Calculated properties

Q: What does r²SCAN+rVV10 give for Sn_5/1T-SnS₂ (monolayer) (most favorable stacked or standing-up configuration)?
A: The smallest Sn-Sn separation within the cluster is 2.87 Å, the closest contact with a surface S atom is 2.55 Å, the overall charge state of the cluster from Bader charge analysis is 1.43 e, the μ_spin(cluster), Hirshfeld is 0.0 μ_B and the metal–support adhesion energy of the whole cluster, with the free cluster held in its adsorbed shape (positive if bound) is 2.57 eV.

Q: What does r²SCAN+rVV10 give for Sn5 supported on 4H-SiC(0001) with one H bonded to every surface Si atom (most favorable stacked or standing-up configuration)?
A: The smallest Sn-Sn separation within the cluster is 2.81 Å, the closest contact with a surface H atom is 2.86 Å, the overall charge state of the cluster from Bader charge analysis is 0.06 e, the μ_spin(cluster), Hirshfeld is 0.0 μ_B and the metal–support adhesion energy of the whole cluster, with the free cluster held in its adsorbed shape (positive if bound) is 0.49 eV.

Q: What does r²SCAN+rVV10 give for Sn_4 cluster adsorbed on Pt(111) (most favorable stacked or standing-up configuration) (remark: the program warned about an electronic state)?
A: The smallest Sn-Sn separation within the cluster is 2.91 Å, the closest contact with a surface Pt atom is 2.53 Å, the overall charge state of the cluster from Bader charge analysis is 2.12 e, the μ_spin(cluster), Hirshfeld is 0.0 μ_B and the metal–support adhesion energy of the whole cluster, with the free cluster held in its adsorbed shape (positive if bound) is 10.72 eV.